Task: estimate the HSE06 on r²SCAN geometries result for an In atom (with a share of the trapped electrons; neighbours O at 2.12, 2.32, 2.41, 2.41, 2.53 and 2.64 Å; nearest metal In at 2.87 Å; 2.83 Å from the defect) at interstitial H (charge -1; as a hydroxyl; nearest metals In at 2.5 Å, In at 2.5 Å, Zn at 2.5 Å, In at 2.8 Å and In at 3.0 Å) in amorphous indium gallium zinc oxide with an atomic ratio of In:Ga:Zn = 4:1:1 (remark: such values missed their lab check, which had only other elements; a learned potential made the glass; metals trap two of the electrons, and in HSE06 such forms are almost never as stable as charge +1; includes a lasting rearrangement of the glass).
Answer: indium-115 quadrupolar coupling C_Q -376 MHz and EFG tensor asymmetry 0.22

Q: What does HISS give for Pt at the Ti position in rutile (TiO₂) (μ_tot(q = -1) = 1 μB, μ_tot(q = -2) = 0 μB) (remark: the spin is unsure; depends on the cell's size; this method missed its lab check)?
A: The charge-state transition level (2−/1−) referenced to the VBM is 3.93 eV and the charge-state transition level (2−/1−) under the CBM is 0.23 eV.

Task: estimate the TASK result for Hf on Si's site near the interface of monoclinic HfO2(001) on amorphous SiO2 (site in the amorphous SiO₂ film, 0.9 Å off interface 2, CN = 4 (O)) (remark: one site in one model; one charge is only metastable; the same calculation in HSE06 missed its lab check).
Answer: (-1/-2) charge transition level above the VBM of monoclinic HfO₂ 6.03 eV

Task: estimate the r²SCAN+rVV10 result for the etch step (*Ge)(*GeH)2GeF + HF(g) + NH3(g) → (*GeH)2GeF2 + *GeH + NH3(g) (HF breaking the Ge-Ge back bond, with NH3 as the proton's relay) on H-covered Ge(110) with one adatom bound to each topmost Ge (in-plane cell area of 1.36 nm²).
Answer: Δμ per cell along the outward normal (final minus initial surface, any gaseous product removed) -0.27 e Å

Q: What does HSE06 give for a near-interfacial V_Si center in a Si₂N₂O-on-Si(001) stack (site with 4 bonded Si neighbours, 3.5 Å into Si from interface 2) (remark: one site in one model)?
A: The net spin magnetic moment in charge state 0 is 0.00 μB and the shortest Si···Si separation across the vacancy, charge state 0 is 2.44 Å.

Task: estimate the harmonic transition-state theory on r²SCAN+rVV10//rev-vdW-DF2 result for the reaction Ir(hfac)(CO)2* → Ir(CO)2* + hfac* on Ir(111) precovered with 5.6 NH per nm² (1.61 nm² cell, hfac: hexafluoroacetylacetonate) (remark: the same calculation in rev-vdW-DF2 missed its lab check on clean surfaces' barriers; the layer rearranges into a lower form than its reference; the layer has a lower arrangement that the search missed; the barrier may be too high, as the path starts above the reactants' lowest state; counts from the reactant's rearranged layer; the top may be too high, as its layer is in a higher form than the reactant's; the search may have missed a lower arrangement of the layer; may be too fast, as any rise to the separated fragments isn't counted).
Answer: log₁₀ of the forward rate constant k_f (s⁻¹) at 200 °C -2.5, log₁₀ of the forward rate constant k_f (s⁻¹) at 300 °C 0.1 and log₁₀ of the forward rate constant k_f (s⁻¹) at 400 °C 1.9

Q: What does DD-PBE0 on HSE06 geometries give for Zr at the Al position adjacent to F at the O position in α-Al₂O₃ (charge -1, spin 1/2, about C1 symmetry, nucleus: Al with 5 O at 1.81 to 2.06 Å, 2.67 Å from the atom with the most spin) (remark: the isotropic part lacks core polarization)?
A: The ²⁷Al isotropic hyperfine coupling constant is 104 MHz and the b(²⁷Al) = (A_∥ − A_iso)/2 is 8.60 MHz.

Q: What does TASK on r²SCAN geometries give for zinc-blende SiC (3C, F-43m) containing 7.6×10²⁰ S atoms/cm³ in place of 1.56% of the Si atoms (neutral dopants in a periodic supercell, lattice constants fixed at the undoped r2SCAN values, -43m site symmetry, without SOC) (remark: the same calculation in HSE06 missed its lab check; another form is close in energy, and other methods may prefer it)?
A: The calculated band gap change of the undoped host at the same electron concentration in a jellium background is -0.045 eV, the electron optical effective mass (undoped host, same electron concentration, jellium background) is 0.346 m0 and the unscreened plasma energy ħω_p of the undoped host at the same electron density in jellium is 2.45 eV.